DFT results

Formula, Space group, Case, Theory, Result
zircon-type O4SiZr, -, "V_Zr-H_i associate, charge -1, C1 symmetry, atom: the defect's O, with 1 O, 1 Si and 1 Zr as neighbours", r²SCAN, Einstein frequency along the stiffest axis (all other atoms fixed) 691 cm⁻¹; middle principal Einstein frequency of the atom with the rest of the lattice held fixed 609 cm⁻¹; lowest principal Einstein frequency of the atom with the rest of the lattice held fixed 319 cm⁻¹
zircon-type HfO4Si, -, "F_O-Y_Hf associate, charge 0, Cs symmetry, atom: the defect's F, with 1 Si, 1 Y and 1 Hf as neighbours", r²SCAN, Einstein frequency along the stiffest axis (all other atoms fixed) 651 cm⁻¹; middle principal Einstein frequency of the atom with the rest of the lattice held fixed 296 cm⁻¹; lowest principal Einstein frequency of the atom with the rest of the lattice held fixed 212 cm⁻¹
monoclinic Ga2O3, -, "Al_Ga-Be_Ga associate, charge 0, at a 6-fold site of Ga and a 4-fold site of Ga, C1 symmetry, atom: the defect's Be, with 4 O as neighbours", r²SCAN, Einstein frequency along the stiffest axis (all other atoms fixed) 692 cm⁻¹; middle principal Einstein frequency of the atom with the rest of the lattice held fixed 632 cm⁻¹; lowest principal Einstein frequency of the atom with the rest of the lattice held fixed 360 cm⁻¹
AlN, -, "Be_Al-V_N associate, charge +2, Cs symmetry, atom: the defect's Be, with 3 N as neighbours", RPBE at r2SCAN's lattice, "Einstein wavenumber ν̃_E in the stiffest direction with the remaining atoms held fixed (supercell of 72 sites, one k-point) 713 cm⁻¹"
4H-SiC, P63mc, "S on C's site next to vanadium (V, which isn't a vacancy) on Si's site, 4H polytype, charge 0, Cs but nearly C3v symmetry, atom: the defect's S, with 3 Si and 1 V as neighbours", PBEsol at r2SCAN's lattice, Einstein frequency along the stiffest axis (all other atoms fixed) 388 cm⁻¹